Calculated properties

single Ca atom on freestanding 1H-WSe2 monolayer with two adjacent Se column vacancies (four Se atoms missing), where it lands by r2SCAN+rVV10 (remark: this method missed its lab check) => magnitude of z relative to the sheet midplane 2.52 Å
one K atom on free-standing monolayer 1H-MoSe2 with a vacancy of one Mo and all its six Se neighbours, at the transition state for passing through by r2SCAN+rVV10 => magnitude of z relative to the sheet midplane 0.01 Å, atoms-in-molecules (AIM) charge on K 0.72 e, μ_K (Hirshfeld) 0.00 μ_B, total magnetic moment 1 μ_B, d_min(K–Mo) 3.29 Å, distortion energy of the sheet 0.31 eV
one V atom on free-standing monolayer 1H-MoSe2 with two neighbouring empty Se columns, at its deepest site by r2SCAN+rVV10 => magnitude of z relative to the sheet midplane 1.55 Å, atoms-in-molecules (AIM) charge on V 0.98 e, μ_V (Hirshfeld) 2.16 μ_B, total magnetic moment 3 μ_B, d_min(V–Se) 2.48 Å, d_min(V–Mo) 2.52 Å
one indium atom on an unsupported, defect-free monolayer of InSe, at the transition state for passing through by r2SCAN+rVV10 => magnitude of z relative to the sheet midplane 1.54 Å, atoms-in-molecules (AIM) charge on In 0.43 e, μ_In (Hirshfeld) 0.09 μ_B
lone calcium atom on a free-standing one-layer 1T-HfSe2 membrane with two Se vacancies, one in each face and as near each other as possible, where it lands by r2SCAN+rVV10 (remark: this method missed its lab check) => magnitude of z relative to the sheet midplane 2.72 Å
one Ca atom on free-standing monolayer 1H-MoS2 with O substituting both S atoms of one column, at the transition state for passing through by r2SCAN+rVV10 => magnitude of z relative to the sheet midplane 0.00 Å, atoms-in-molecules (AIM) charge on Ca 1.29 e, μ_Ca (Hirshfeld) 0.00 μ_B, total magnetic moment 0.0 μ_B, d_min(Ca–O) 2.09 Å, d_min(Ca–Mo) 2.36 Å
single Ca atom on freestanding monolayer 1H-MoSe2 with one Mo and its six coordinating Se atoms removed, where it lands by r2SCAN+rVV10 (remark: this method missed its lab check) => magnitude of z relative to the sheet midplane 1.44 Å
one Y atom on free-standing monolayer 1H-MoS2 with Re in place of one Mo, where it lands by r2SCAN+rVV10 (remark: this method missed its lab check) => magnitude of z relative to the sheet midplane 2.78 Å